Simulation summary

We ran Boltzmann equation in r2SCAN on As2S5 (space group Fdd2) and found that its mean phonon Γ/ω at room temperature (r2SCAN BTE) is 11.78 %.
When Ba4Pt2Br (space group R-3m) is calculated with r2SCAN+rVV10, the mass density is 6.20 g/cc, the energy above the convex hull of competing phases is -11 meV per atom, the E_coh per atom is 4.36 eV atom⁻¹ and the DOS at E_F is 0.44 per eV per atom.
When CaB2C2 (space group I4/mcm) is calculated with r2SCAN, the largest eigenvalue of κ_lat (r2SCAN, phonon BTE, T = 300 K) is 45.40 W m⁻¹ K⁻¹.
When InGaTe (space group P3m1) is calculated with the Boltzmann equation for a metal (on r2SCAN's electron-phonon coupling, with PBEsol's spin-orbit correction), the conduction-electron mean free path at room temperature calculated with r2SCAN plus any correction for spin-orbit interaction is 7.4 nm, the phonon contribution to the electrical resistivity at room temperature at the r2SCAN level, with any spin-orbit coupling (SOC) correction included is 30.32 μΩ cm, the r2SCAN square-wire resistivity ρ (w = 8 nm, T = 300 K, any SOC correction included) is 47.4 μΩ cm, the electron transport relaxation time τ_tr at room temperature (Drude model, r2SCAN, incl. any SOC correction) is 6.9 fs, the ratio of the largest to the smallest principal resistivity is 1.36 and the smallest principal value of the phonon-limited resistivity tensor at room temperature is 24.99 μΩ cm.
We ran HSE06+D3 on CaSnO3 (space group R-3) and found that its net spin moment is 0.00 Bohr magnetons per atom.
We ran DD-r2SCANH with spin-orbit coupling on Sn4SiS6 (space group Cc) and found that its DD-r²SCANH E_g(min. direct) − E_g(fundamental) is 0.09 eV.
When Sr6SnO8 (space group Fm-3m) is calculated with r2SCAN, the elastic shear modulus is 55 GPa and the elastic modulus (E) is 139 GPa.
We ran r2SCAN on Pd7Au4Cd (space group P-1) and found that its ΔH_f is -0.18 eV atom⁻¹.
When Ca3IrO6 (space group P2_1/c) is calculated with r2SCAN, the cell volume per atom is 12.8 Å³ per atom.
When LaTeCl (space group Pnma) is calculated with HSE06, the computed band gap E_g is 1.51 eV.
When Cs2Te2 (space group Pbam) is calculated with HSEsol, of the electrons alone, at long wavelengths, the birefringence magnitude is 0.301 and the refractive index is 2.198.
When KTlBr4 (space group Pnna) is calculated with r2SCANh, the net spin moment is 0.00 Bohr magnetons per atom.
When Sc3As2S (space group Immm) is calculated with r2SCAN, the r2SCAN square-wire resistivity ρ (w = 8 nm, T = 300 K, any SOC correction included) is 30.1 μΩ cm, the Drude scattering time τ at room temperature is 16.2 fs, the Ziman resistivity ρ_e-ph at T = 77 K (r²SCAN plus SOC correction, if any) is 1.63 μΩ cm, the Drude plasma frequency calculated with r2SCAN is 4.25 eV, the temperature coefficient of the phonon-limited resistivity at room temperature (r2SCAN, with any spin-orbit correction) is 0.389 % per K and the ratio of worst-direction to best-direction resistivity in r2SCAN, after any SOC correction is 1.05.
We ran optB86b-vdW on Y2InGe2 (space group P4/mbm) and found that its cell volume per atom is 22.5 Å³ per atom.
When Sc2MoO6 (space group P321) (gap: own, wavelength: 589, thickness: 500) is calculated with r2SCAN with independent particles and r2SCANh's gap, at 589 nm, the refractive index at 589 nm (for photon energies below the direct gap) is 2.441 and the birefringence at 589 nm (if below the direct band gap) is 0.033.
When ScHfN (space group P-6m2) is calculated with r2SCAN, the second-highest principal plasma energy divided by the highest is 1, the solar absorptance of a flat surface is 48 %, the daylight transmittance at a film thickness of 10 nm is 33 %, the plasmonic FOM (−Re ε/Im ε) at 633 nm is 0.04, the optical reflectance for 633 nm light is 52 % and the difference in reflectivity between polarization directions at a wavelength of 633 nm is 22 points.